Calculations on the band of the C-H stretch of CH bonded to two C and Ru (mixed with the antisymmetric C-H stretch of CH3 bonded to C; one mode per cell) at the reacting site after the step O-H* + Ru(EtCp)(dmpd) → O-Ru(dmpd)* + EtCpH (dmpd = 2,4-dimethylpentadienyl) on OH-terminated α-cristobalite SiO2(101) with 4.9 single Si-OH groups per nm² (in-plane cell area of 1.6 nm²) with r2SCAN+rVV10 (remark: not checked against measurements; the product may have lower forms) yield an infrared intensity (per cell, field normal to the surface) of 8.5 km/mol.